[revPBE] AuCuSn8 (space group C222), (100) slab, 6.7 Å thick (remark: doubtful: it includes the strain energy of another functional's geometry): surface energy = 0.37 J/m2
[PBE+D3(BJ)] rocksalt lutetium monosulfide (space group Fm-3m), (110) slab, 9.4 Å thick: surface energy = 1.50 J/m2
[r²SCAN+D3(BJ)] wurtzite gallium phosphide (space group P6_3mc), (10-10) slab, 13.3 Å thick (remark: doubtful: it includes the strain energy of another functional's geometry): surface energy = 0.94 J/m2; vs measured: GaP (zinc-blende, F-43m): surface energy 1.9 J/m² ((110) face)
[PBE] TiGeO4 (space group Cmmm), (010) slab, 16.3 Å thick: surface energy = 0.83 J/m2
[LDA] GeSiO4 (space group Pmn2_1), (100) slab, 8.4 Å thick (remark: doubtful: it includes the strain energy of another functional's geometry): surface energy = 2.71 J/m2
[MACE-MPA-0 (machine-learned potential)] NaO3Br (space group P2_13), (001) slab, 13.3 Å thick: surface energy = 0.21 J/m2
[PBEsol] B20-type manganese monogermanide, (001) slab, 9.5 Å thick (remark: doubtful: it includes the strain energy of another functional's geometry): surface energy = 1.72 J/m2
[bond-order (force field)] 2H-gallium arsenide, (11-20) slab, 6.0 Å thick: surface energy = 1.08 J/m2; vs measured: GaAs (zinc-blende, F-43m): surface energy 0.86 J/m² ((110) face)
[optB88-vdW] ZrSiC2 (space group R3m), (11-20) slab, 8.2 Å thick (remark: doubtful: it includes the strain energy of another functional's geometry): surface energy = 1.58 J/m2
[r²SCAN+D3(BJ)] MgGeN2 (magnesium germanium nitride) (space group P3m1), (11-20) slab, 8.1 Å thick: surface energy = 1.48 J/m2
[PBEsol] chalcopyrite LiInTe2 (space group I-42d), (110) surface, 13.8 Å film (remark: doubtful: it includes the strain energy of another functional's geometry): surface energy = 0.33 J/m2
[PBEsol] MgRuN2 (space group R3m), (11-20) slab, 9.8 Å thick (remark: doubtful: it includes the strain energy of another functional's geometry): surface energy = 0.67 J/m2
[PET-OMat-S (machine-learned potential)] OsSbSe (space group P21/c), (001) surface, 5.9 Å film: surface energy = 0.99 J/m2
[r2SCAN] δ-Al3Ni2, (0001) slab, 4.9 Å thick (remark: doubtful: it includes the strain energy of another functional's geometry): surface energy = 1.82 J/m2
[r2SCAN] MgAl2 (space group Cmcm), (100) surface, 8.3 Å film (remark: doubtful: it includes the strain energy of another functional's geometry): surface energy = 0.95 J/m2
[PBEsol] wurtzite boron nitride, (10-10) slab, 13.2 Å thick: surface energy = 2.29 J/m2
[LDA] PbF2 (lead fluoride) (space group Fm-3m), (111) slab, 10.2 Å thick (remark: doubtful: it includes the strain energy of another functional's geometry): surface energy = 0.35 J/m2
[r2SCAN] Bi2O2Se (bismuth oxyselenide) (space group I4/mmm), (100) slab, 3.9 Å thick (remark: doubtful: it includes the strain energy of another functional's geometry): surface energy = 0.40 J/m2
[PET-MAD-S 1.6 (machine-learned potential)] CuPt-ordered GaAlAs2, (11-20) slab, 18.0 Å thick: surface energy = 0.78 J/m2
[PBE] orthorhombic palladium monosilicide, (010) slab, 6.9 Å thick: surface energy = 1.30 J/m2
[PBE] orthorhombic NiGe (space group Pnma), (100) surface, 10.5 Å film (remark: doubtful: it includes the strain energy of another functional's geometry): surface energy = 1.61 J/m2
[PBE] ScAlN2 (space group P-6m2), (11-20) slab, 7.0 Å thick (remark: doubtful: it includes the strain energy of another functional's geometry): surface energy = 1.29 J/m2
[optB86b-vdW] PtNiGe2 (space group Pmn2_1), (100) slab, 7.2 Å thick (remark: doubtful: it includes the strain energy of another functional's geometry): surface energy = 1.53 J/m2
[PBEsol] Au4NI (space group I-4m2), (100) surface, 3.6 Å film: surface energy = 0.61 J/m2
[PBEsol] KLaHf2O6 (space group Imm2), (100) surface, 11.7 Å film (remark: doubtful: it includes the strain energy of another functional's geometry): surface energy = 1.23 J/m2
[PBE] IrPtSi2 (space group P2_1/m), (001) slab, 12.2 Å thick: surface energy = 1.85 J/m2
[MACE-MPA-0 (machine-learned potential)] GdYN2 (space group P4/mmm), (110) slab, 7.3 Å thick: surface energy = 1.08 J/m2
[PBEsol] Fe (iron) (space group Fm-3m), (111) slab, 9.8 Å thick (remark: doubtful): surface energy = 3.11 J/m2; vs measured: Fe (phase not stated): mean surface energy 1.95 J/m² (crystal-vapour)
[PBE] HfTiO4 (hafnium titanate) (space group P-42_1m), (100) slab, 9.3 Å thick (remark: doubtful: it includes the strain energy of another functional's geometry): surface energy = 0.84 J/m2
[SevenNet-0 (machine-learned potential)] CoAuSb4 (space group P2/m), (110) surface, 12.7 Å film: surface energy = 0.43 J/m2
[r2SCAN] AgInSn (space group Amm2), (010) slab, 3.5 Å thick (remark: doubtful: it includes the strain energy of another functional's geometry): surface energy = 0.50 J/m2
[PET-OMAD-S (machine-learned potential)] K2NiF4-type Ba2RuO4, (001) slab, 13.3 Å thick: surface energy = 0.44 J/m2